DFT results

Task: estimate the HSEsol result for triclinic Cd4As7P in P1 (remark: doubtful: it includes the strain energy of another functional's geometry).
Answer: formation energy referenced to the Pna21 phases of CdP2 and CdAs2 8.181 meV atom⁻¹